DFT results

Q: What does r2SCAN meta-GGA give for Co-site Fe (Fe_Co) in CoGaGe [Pnma] (sublattice concentration 1/8)?
A: The substitution energy is 0.6 eV.

Task: estimate the r2SCAN+rVV10 result for Pd-site Li (Li_Pd) in Y₃Pd₂Zn [P4/mmm] (sublattice concentration 1/8).
Answer: density of states within about 0.4 eV of the Fermi level 0.633 states/eV per atom

Q: What does optB88-vdW give for zinc blende AlSb?
A: The bulk modulus is 48 GPa.
Experiment gives it a bulk modulus of 56 GPa.

Q: What does r2SCAN meta-GGA give for In-site Ru (Ru_In) in InSb-I (sublattice concentration 1/16)?
A: The net spin moment of the cell is 1 μB and the largest spin moment on one atom is 0.629 μB.

Q: What does HSE06 hybrid DFT give for the (112̄0) surface of WMoAl₂N₄ [P3m1] (4.5-Å-thick slab)?
A: The ionization potential is 3.7 eV.

Task: estimate the DFT (PBEsol) result for a neutral C vacancy (site 3 of 5) in Si8C7Ge [Pmm2] (32-atom cell, from the pure elements) (remark: doubtful).
Answer: defect formation energy 1.9 eV

Task: estimate the PET-OMat-S (machine-learned potential) result for Fe5Co4 [I4/mmm].
Answer: volume 11 Å³ per atom

Task: estimate the DFT (PBEsol) result for La₆PSb₅ [C2/m].
Answer: lowest optical phonon at the zone centre (negative if imaginary) 66.08 cm⁻¹

Q: What does LMBJ give for the neutral Sr vacancy (V_Sr) in SrB₂PbO₆ [R3̄] (supercell of 40 atoms)?
A: The net spin moment of the cell is 2 μB and the largest spin moment on one atom is 0.254 μB.

Q: What does HSE06 hybrid DFT give for Fe₂Ni₇ [P3̄1m]?
A: The calculated band gap is 0.0 eV.

Q: What does r2SCAN meta-GGA give for MnNi₆Al [P4/mmm]?
A: The volume is 11 Å³ per atom.

Task: estimate the r2SCAN meta-GGA result for S-site Cl (Cl_S) (6-fold site) in La₃NOS₂ [C2/m] (sublattice concentration 1/8).
Answer: lattice constant a 15.87 Å, lattice constant b 4.085 Å, lattice constant c 10.07 Å and change in volume per atom -0.051 %